The 12 O atoms (those within 4 Å of the defect) at interstitial H (charge -1; as H on metal; nearest metals Zn at 1.7 Å, Zn at 1.7 Å, In at 2.6 Å, Zn at 2.8 Å and Zn at 3.0 Å) in indium zinc oxide (amorphous, 1 In per 3 Zn) was studied in r²SCAN (remark: not checked against measurements; a learned potential made the glass; usually not the lowest form at this charge; includes a lasting rearrangement of the glass; without the cell's charged background, about 0.2 eV higher per unit of positive charge), where its mean O 1s binding energy shift in the initial-state approximation, relative to the same atoms without the defect equals -0.06 eV.
Within r²SCAN, the 96 O atoms in amorphous InGaZnO4 of low density (4.75 g/cm³) (defect-free, quenched sample 5) (remark: not checked against measurements; a learned potential made the glass) is found to have an average initial-state O 1s binding energy shift of the 13 atoms bonded to 2 Ga and 1 Zn, relative to the average over all O atoms of 0.00 eV, an average initial-state O 1s binding energy shift of the 6 atoms bonded to 1 Ga and 2 Zn, relative to the average over all O atoms of -0.16 eV, an average initial-state O 1s binding energy shift of the 11 atoms bonded to 2 In and 1 Ga, relative to the average over all O atoms of -0.20 eV, an average initial-state O 1s XPS chemical shift from the overall mean binding energy for the 8 atoms coordinated to 2 In, 1 Ga and 1 Zn of 0.26 eV, an average initial-state O 1s binding energy shift of the 6 atoms bonded to 2 In and 1 Zn, relative to the average over all O atoms of -0.13 eV and an average initial-state O 1s binding energy shift of the 4 atoms bonded to 2 In and 2 Zn, relative to the average over all O atoms of -0.18 eV.
Within r²SCAN, the 8 non-hydroxyl O atoms (those within 4 Å of the defect) at interstitial H (charge +1; as a hydroxyl; nearest metals In at 2.5 Å, Zn at 2.5 Å, Zn at 2.5 Å, Ga at 2.9 Å and In at 3.2 Å) in amorphous In-Ga-Zn-O (In:Ga:Zn = 1:1:2) (remark: not checked against measurements; a learned potential made the glass; without the cell's charged background, about 0.2 eV higher per unit of positive charge) is found to have a mean O 1s binding energy shift in the initial-state approximation, relative to the same atoms without the defect of 0.03 eV.
Within r²SCAN, the 10 O atoms (those within 4 Å of the defect) at an O vacancy (charge 0; the missing O was bonded to 1 In and 2 Ga; nearest metals Ga at 1.5 Å, Ga at 1.6 Å, In at 2.3 Å, In at 3.5 Å and Ga at 3.6 Å) in indium gallium oxide (amorphous, 1 In per 1 Ga) (remark: not checked against measurements; a learned potential made the glass; includes a lasting rearrangement of the glass) is found to have a mean O 1s binding energy shift in the initial-state approximation, relative to the same atoms without the defect of -0.07 eV.
The 12 O atoms (those within 4 Å of the defect) at an O vacancy (charge +2; the missing O was bonded to 1 In, 2 Ga and 1 Zn; nearest metals Ga at 2.4 Å, Zn at 2.5 Å, In at 2.5 Å, Ga at 2.8 Å and Ga at 3.6 Å) in amorphous In-Ga-Zn-O (In:Ga:Zn = 1:2:1) was studied in r²SCAN (remark: not checked against measurements; a learned potential made the glass; without the cell's charged background, about 0.2 eV higher per unit of positive charge), where its mean O 1s binding energy shift in the initial-state approximation, relative to the same atoms without the defect equals 0.17 eV.
The 13 O atoms (those within 4 Å of the defect) at interstitial H (charge -1; as H on metal; nearest metals Ga at 1.6 Å, Ga at 2.9 Å, Ga at 3.1 Å, In at 3.2 Å and In at 3.2 Å) in amorphous In-Ga-Zn-O (In:Ga:Zn = 1:4:1) was studied in r²SCAN (remark: not checked against measurements; a learned potential made the glass; usually not the lowest form at this charge; includes a lasting rearrangement of the glass; without the cell's charged background, about 0.2 eV higher per unit of positive charge), where its mean O 1s binding energy shift in the initial-state approximation, relative to the same atoms without the defect equals -0.14 eV.
Within r²SCAN, the 19 O atoms (those within 4 Å of the defect) at an O vacancy holding one H (charge -1; as H on metal; the missing O was bonded to 1 In, 2 Ga and 1 Zn; nearest metals Ga at 1.3 Å, In at 1.7 Å, Zn at 2.7 Å, Ga at 3.1 Å and Zn at 3.3 Å) in amorphous In-Ga-Zn-O (In:Ga:Zn = 2:1:3) (remark: not checked against measurements; a learned potential made the glass; metals trap two of the electrons, and in HSE06 such forms are almost never as stable as charge +1; without the cell's charged background, about 0.2 eV higher per unit of positive charge) is found to have a mean O 1s binding energy shift in the initial-state approximation, relative to the same atoms without the defect of -0.15 eV.
The 12 O atoms (those within 4 Å of the defect) at interstitial H (charge -1; as H on metal; nearest metals In at 1.8 Å, Ga at 2.7 Å, Ga at 2.7 Å, Zn at 2.8 Å and Zn at 2.9 Å) in amorphous In-Ga-Zn-O (In:Ga:Zn = 1:3:2) was studied in r²SCAN (remark: not checked against measurements; a learned potential made the glass; usually not the lowest form at this charge; without the cell's charged background, about 0.2 eV higher per unit of positive charge), where its mean O 1s binding energy shift in the initial-state approximation, relative to the same atoms without the defect equals -0.12 eV.
Within r²SCAN, the 13 O atoms (those within 4 Å of the defect) at interstitial H (charge -1; as H on metal; nearest metals In at 1.8 Å, Zn at 1.8 Å, Ga at 2.8 Å, In at 2.9 Å and Zn at 3.0 Å) in amorphous In-Ga-Zn-O (In:Ga:Zn = 4:2:3) (remark: not checked against measurements; a learned potential made the glass; usually not the lowest form at this charge; without the cell's charged background, about 0.2 eV higher per unit of positive charge) is found to have a mean O 1s binding energy shift in the initial-state approximation, relative to the same atoms without the defect of -0.18 eV.